Computed values

Task: estimate the PBEsol result for a (11-20)-oriented CGeSi4 surface (P3m1) (5.4 Å slab).
Answer: electronic DOS in a window of about ±0.2 eV centered on the Fermi energy 0.205 states/eV per atom